Relaxed structures from a DFT study of these cases:
- Rh in place of one Si atom in the top plane of the Mo/Si-terminated tetragonal MoSi2(110) surface
- Rh in place of one Si atom 2.3 Å below the Mo/Si-terminated tetragonal MoSi2(110) surface
- Rh in place of one Si atom 4.5 Å below the Mo/Si-terminated tetragonal MoSi2(110) surface

They can include metastable forms, forms that only their symmetry keeps from distorting, and reference structures, such as a clean host or a free molecule. Many lattices were held, and may come from another functional. Learned potentials proposed many of the starting structures, and made any amorphous part.

A slab (18 Mo, 1 Rh and 35 Si atoms), relaxed in rev-vdW-DF2 with the first 18 atoms held:
54
Lattice="7.8727 0 0 -3.9298 6.8142 0 0 0 24.9" pbc="T T F"
Si -0.647 1.121 5.5
Mo 1.969 1.136 5.5
Si 4.585 1.15 5.5
Mo -1.965 3.407 5.5
Si 0.651 3.421 5.5
Si 3.292 3.393 5.5
Si -3.283 5.693 5.5
Si -0.642 5.664 5.5
Mo 1.974 5.678 5.5
Mo 0 0 7.773
Si 2.616 0.014 7.773
Si -1.318 2.286 7.773
Si 1.322 2.257 7.773
Mo 3.938 2.271 7.773
Si -2.612 4.529 7.773
Mo 0.004 4.543 7.773
Si 2.62 4.557 7.773
Si 1.327 6.8 7.773
Mo 1.97 1.136 10.036
Si 4.587 1.147 10.047
Mo -1.965 3.407 10.039
Si 0.653 3.418 10.047
Si 3.289 3.397 10.05
Si -0.645 5.669 10.05
Mo 1.973 5.678 10.036
Si -0.648 1.123 10.051
Si -3.281 5.689 10.051
Si 2.615 0.005 12.324
Si -1.314 2.278 12.322
Si 1.316 2.262 12.317
Mo 3.94 2.269 12.304
Si -2.615 4.534 12.333
Mo 0.005 4.54 12.304
Si 2.629 4.553 12.324
Mo -3.928 6.811 12.307
Si 1.326 6.808 12.317
Si -0.651 1.129 14.609
Mo 1.97 1.144 14.552
Si 4.581 1.14 14.596
Mo -1.968 3.412 14.566
Si 0.662 3.419 14.596
Si 3.284 3.411 14.607
Si -0.655 5.68 14.607
Mo 1.966 5.682 14.552
Si -3.27 5.67 14.661
Mo 3.949 2.318 16.738
Mo -0.041 4.557 16.738
Si 1.324 2.257 16.839
Mo -3.916 6.79 16.781
Si 1.325 6.798 16.839
Si 2.618 0.036 16.916
Si -1.324 2.295 16.877
Si 2.6 4.566 16.916
Rh -2.62 4.542 17.102

A slab (18 Mo, 1 Rh and 35 Si atoms), relaxed in rev-vdW-DF2 with the first 18 atoms held:
54
Lattice="7.8727 0 0 -3.9298 6.8142 0 0 0 24.9" pbc="T T F"
Si -0.647 1.121 5.5
Mo 1.969 1.136 5.5
Si 4.585 1.15 5.5
Mo -1.965 3.407 5.5
Si 0.651 3.421 5.5
Si 3.292 3.393 5.5
Si -3.283 5.693 5.5
Si -0.642 5.664 5.5
Mo 1.974 5.678 5.5
Mo 0 0 7.773
Si 2.616 0.014 7.773
Si -1.318 2.286 7.773
Si 1.322 2.257 7.773
Mo 3.938 2.271 7.773
Si -2.612 4.529 7.773
Mo 0.004 4.543 7.773
Si 2.62 4.557 7.773
Si 1.327 6.8 7.773
Mo 1.969 1.135 10.038
Si 7.223 1.124 10.047
Mo -1.96 3.407 10.031
Si 0.654 3.417 10.04
Si 3.291 3.397 10.047
Si -0.647 5.673 10.049
Mo 1.971 5.674 10.031
Si 4.589 1.145 10.055
Si 4.592 5.687 10.055
Si 1.316 2.269 12.32
Mo 3.945 2.277 12.297
Si 6.558 2.273 12.318
Si -2.603 4.534 12.338
Mo 0.001 4.549 12.298
Si 2.63 4.548 12.318
Si 1.318 6.796 12.338
Mo 3.935 6.811 12.297
Si 2.624 0 12.353
Si 4.56 1.097 14.603
Si 7.208 1.11 14.618
Mo 1.918 1.225 14.558
Si 3.31 3.403 14.618
Mo 5.898 3.351 14.567
Si 0.624 3.47 14.575
Si -3.224 5.688 14.603
Mo 2.028 5.659 14.567
Rh -0.721 5.8 14.7
Mo 3.953 2.251 16.766
Mo 0.031 4.497 16.778
Mo 3.954 6.791 16.766
Si 2.617 0.012 16.903
Si 1.336 2.234 16.853
Si 6.545 2.271 16.893
Si -2.577 4.487 16.864
Si 2.638 4.559 16.893
Si 1.346 6.75 16.864

A slab (18 Mo, 1 Rh and 35 Si atoms), relaxed in rev-vdW-DF2 with the first 18 atoms held:
54
Lattice="7.8727 0 0 -3.9298 6.8142 0 0 0 24.9" pbc="T T F"
Si -0.647 1.121 5.5
Mo 1.969 1.136 5.5
Si 4.585 1.15 5.5
Mo -1.965 3.407 5.5
Si 0.651 3.421 5.5
Si 3.292 3.393 5.5
Si -3.283 5.693 5.5
Si -0.642 5.664 5.5
Mo 1.974 5.678 5.5
Mo 0 0 7.773
Si 2.616 0.014 7.773
Si -1.318 2.286 7.773
Si 1.322 2.257 7.773
Mo 3.938 2.271 7.773
Si -2.612 4.529 7.773
Mo 0.004 4.543 7.773
Si 2.62 4.557 7.773
Si 1.327 6.8 7.773
Mo 1.962 1.143 10.026
Mo -1.967 3.417 10.026
Mo 1.975 5.676 10.005
Si 4.591 1.141 10.104
Si 7.212 1.116 10.068
Si 0.644 3.412 10.054
Si 3.28 3.413 10.05
Si -3.272 5.695 10.054
Si -0.63 5.674 10.068
Mo 0.06 0.007 12.317
Si 2.694 0.028 12.325
Rh 5.181 0.116 12.344
Si 6.503 2.225 12.325
Si 1.303 2.276 12.329
Mo 3.874 2.383 12.319
Mo -0.032 4.494 12.317
Si -2.618 4.555 12.329
Si 2.573 4.639 12.327
Mo 1.96 1.141 14.589
Si 4.586 1.149 14.578
Si 7.227 1.101 14.607
Mo -1.965 3.417 14.589
Si 0.647 3.413 14.622
Si 3.284 3.406 14.624
Si -3.274 5.692 14.622
Si -0.625 5.653 14.607
Mo 1.986 5.657 14.631
Mo 3.946 2.258 16.764
Mo 0.012 4.532 16.794
Mo 3.948 6.802 16.794
Si 2.611 0.016 16.855
Si 1.338 2.234 16.89
Si -1.317 2.291 16.855
Si 5.273 4.503 16.89
Si 2.622 4.553 16.916
Si 1.341 6.775 16.888
